Simulation summary

compound; space group; system; functional; remark; result
Cu1 Ni2 Ti1; #123; Pt replacing Ni (PtNi), 12.5% Pt-doped; DFT (PBEsol); -; electronic density of states near the Fermi level (within about 0.4 eV) 0.526 states/eV per atom
In1 K1 P1; #2; -; AFQMC; -; cohesive energy 2.801 eV/atom
Ge1 I4 Pb1; #12; 2D slab, 2-layer stack; r2SCAN+rVV10; -; effective mass of electrons 0.26 mₑ
O2 Rb1 Sc1; #122; -; SevenNet-0 (machine-learned potential); without LO-TO splitting; highest-frequency Γ mode without LO–TO splitting 707 1/cm
N2 Te1 U2; #164; neutral U vacancy defect (VU), 30-atom supercell, referenced to the pure elements; BEEF-vdW; doubtful: it includes the strain energy of another functional's geometry; E_form 3.69 eV
Hf2 Pt1 Se4 Te2; -; neutral Te vacancy defect (VTe) (next to 3 Hf) in a sheet, supercell of 27 atoms; r2SCAN meta-GGA; doubtful; ionisation energy 5.11 eV
As3 Ga2 In4 N3; #156; Mg replacing In (MgIn) (site 4 of 4), on 1 of 16 sublattice sites; PET-OMat-S (machine-learned potential); -; substitutional energy -1.16 eV
MgZrSn; P4/nmm; (100) surface, 10.2 Å film; r2SCAN+rVV10; -; E_surf 1.49 J m-2
Ca1 Y1 Zn4 (100); #71; t_film = 4.4 Å; r2SCAN+SOC; -; E_vac − E_F 3.50 eV
Co1 Ge1 Ni3 Si3; #146; Sn replacing Ge (SnGe), on 1 of 4 sublattice sites; r2SCAN meta-GGA; -; substitutional energy 1.03 eV
Ta5Tl3; Cmmm; -; DFT (PBEsol); -; E_f 0.39 eV/atom
Bi1 I1 O2 Ra1; #63; -; DFT (PBEsol); -; B_0 35 GPa